Simulation summary

[PET-MAD-S 1.6 (machine-learned potential)] lead zirconium oxide (space group Amm2), +3% biaxial strain in the (100) plane: softest optical mode frequency at q = 0 (negative if unstable) = -57.08 cm-1
[GGA-PBEsol] FeB2 (space group Pnma), +2% biaxial strain in the (010) plane, other dimensions held: softest optical mode frequency at q = 0 (negative if unstable) = 237.7 cm-1
[MEAM (force field)] Al2Ni (space group P-3m1): softest optical mode frequency at q = 0 (negative if unstable) = 205.3 cm-1
[GGA-PBEsol] Al2YN3 (space group P3m1): softest optical mode frequency at q = 0 (negative if unstable) = 76.49 cm-1